Compound, Case, Functional, Mean qB(Si) [e], Mean qB(Zr) [e], Mean qB(Hf) [e], Mean qB(O) [e]
"Si-doped m-Hf₀.₂₅Zr₀.₇₅O₂ (P21/c), 6.25 cat% Si", "stress-free, Zr₂₃Hf₇Si₂O₆₄ SQS supercell, one configuration", r2SCAN+rVV10, 3.29, 2.68, 2.73, -1.37